| Formula | Case | Method | Remark | Result |
|---|---|---|---|---|
| hydroxylated monoclinic HfO2(-111), with 2.3 terminal OH and 2.3 bridging OH per nm² | reaction Ru(tmm)(CO)3 → Ru(tmm)(CO)2* + CO (Ru(tmm)(CO)3 = tricarbonyl(trimethylenemethane)ruthenium) at a full inhibitor layer of (dimethylamino)trimethylsilane (bound by SiMe3(NMe2) + H* → SiC3H9* + C2H7N; 3.1 per nm²), less one molecule per cell,, 1.31 nm² cell, gas at 10 Pa | transition-state theory on r2SCAN+rVV10 | not checked against measurements; the reference layer relaxed to a lower form; with estimated vibrations | log10 of the site-normalized net reaction rate in s⁻¹ at 150 °C, with competing channels neglected -23.6; log10 of the site-normalized net reaction rate in s⁻¹ at 250 °C, with competing channels neglected -19.2; log10 of the site-normalized net reaction rate in s⁻¹ at 350 °C, with competing channels neglected -16.3 |
| TiN (100), bare | reaction C12H28NSi* → CH3* + C11H25NSi* at a full inhibitor layer of (dimethylamino)dimethyl(octyl)silane (bound by SiMe2(nOct)(NMe2) → SiC12H28N* + ½ H2; 1.1 per nm²), 1.78 nm² cell | transition-state theory on r2SCAN+rVV10 | this method missed its lab check on layers' densities and losses; a higher saddle may lie on the way; faster ways of decomposing weren't searched; the product can fall back, so it assumes a further step that takes 1 s; the products may lie far above their lowest places; the saddle may be that of another motion; with estimated vibrations | log10 of the site-normalized net reaction rate in s⁻¹ at 150 °C, with competing channels neglected -21.8; log10 of the site-normalized net reaction rate in s⁻¹ at 250 °C, with competing channels neglected -17.7; log10 of the site-normalized net reaction rate in s⁻¹ at 350 °C, with competing channels neglected -14.9; log10 of the site-normalized net reaction rate in s⁻¹ at 450 °C, with competing channels neglected -12.9 |
| amorphous SiO2 with 4.1 OH per nm² | reaction O-H* + Mo(MeCp)(CO)2(NO) → O-Mo(CO)2(NO)* + MeCpH (Mo(MeCp)(CO)2(NO) = dicarbonyl(methylcyclopentadienyl)(nitrosyl)molybdenum) at a full inhibitor layer of acetic acid (bound by AcOH + OH* → C2H3O2* + H2O; 3.4 per nm²), less one molecule per cell,, 1.45 nm² cell, gas at 10 Pa | transition-state theory on ωB97M-V//r2SCAN+rVV10 | not checked against measurements; a higher saddle may lie on the way; an unconfirmed saddle; one patch of a glass that a learned potential made; the slab has a lower form; with estimated vibrations | log10 of the site-normalized net reaction rate in s⁻¹ at 150 °C, with competing channels neglected -15.1; log10 of the site-normalized net reaction rate in s⁻¹ at 250 °C, with competing channels neglected -12.5; log10 of the site-normalized net reaction rate in s⁻¹ at 350 °C, with competing channels neglected -10.7 |
| bare Cu(111) | reaction Ru(tmm)(CO)3 → Ru(tmm)(CO)2* + CO* (Ru(tmm)(CO)3 = tricarbonyl(trimethylenemethane)ruthenium) at a full inhibitor layer of 1,2,4-triazole (bound by triazole → C2H2N3* + ½ H2; 5.4 per nm²), less one molecule per cell,, 1.48 nm² cell, gas at 10 Pa | transition-state theory on optB88-vdW//r2SCAN+rVV10 | not checked against measurements; a spectator ligand has slipped on or left its metal; from a constrained structure, not a true saddle; the inhibitors move aside, over an unknown barrier; the product can fall back, so it assumes a further step that takes 1 s; with estimated vibrations | log10 of the site-normalized net reaction rate in s⁻¹ at 150 °C, with competing channels neglected -22.5; log10 of the site-normalized net reaction rate in s⁻¹ at 250 °C, with competing channels neglected -20.8; log10 of the site-normalized net reaction rate in s⁻¹ at 350 °C, with competing channels neglected -19.5 |
| clean (110) surface of tungsten | reaction [C5H15N2Si]* + Hf(NMe2)4 → NMe2* + [C5H15N2Si]Hf(NMe2)3* (Hf(NMe2)4 = tetrakis(dimethylamido)hafnium) at a full inhibitor layer of tris(dimethylamino)(methyl)silane (bound by SiMe(NMe2)3 → SiC5H15N2* + C2H6N*; 1.3 per nm²), 1.48 nm² cell, gas at 10 Pa | transition-state theory on optB88-vdW//r2SCAN+rVV10 | not checked against measurements; from a constrained structure, not a true saddle; the final products' energy is unknown; with estimated vibrations | log10 of the site-normalized net reaction rate in s⁻¹ at 150 °C, with competing channels neglected -39.9; log10 of the site-normalized net reaction rate in s⁻¹ at 250 °C, with competing channels neglected -33.5; log10 of the site-normalized net reaction rate in s⁻¹ at 350 °C, with competing channels neglected -29.2 |
| bare Ru(0001) | reaction Ru(acac)3 → Ru(acac)2* + acac* (Ru(acac)3 = tris(acetylacetonato)ruthenium) at a full inhibitor layer of bis(dimethylamino)dimethylsilane (bound by SiMe2(NMe2)2 → SiC6H17N2* + ½ H2; 1.9 per nm²), less one molecule per cell,, 1.57 nm² cell, gas at 10 Pa | transition-state theory on r2SCAN+rVV10 | not checked against measurements; from a constrained structure, not a true saddle; the product can fall back, so it assumes a further step that takes 1 s; the top may be a constrained point on the way into the layer; with estimated vibrations | log10 of the site-normalized net reaction rate in s⁻¹ at 150 °C, with competing channels neglected -4.2; log10 of the site-normalized net reaction rate in s⁻¹ at 250 °C, with competing channels neglected -4.8; log10 of the site-normalized net reaction rate in s⁻¹ at 350 °C, with competing channels neglected -6.1 |